Computed values

With HISS + one-dimensional multiphonon theory with HSE06 coupling, we obtain for an iridium interstitial in monoclinic hafnium(IV) oxide (P2$_1$/c) (μ$_{tot}$(q = +3) = 0 μB, μ$_{tot}$(q = +2) = 1 μB) (remark: a lower electronic state was found; an unsure charge correction; from an extrapolated curve; other routes probably dominate; such values missed their lab check badly, and real capture can be far faster) a direct nonradiative multiphonon electron capture cross section at T = 300 K, initial charge state +3 of 1.7e-20 cm².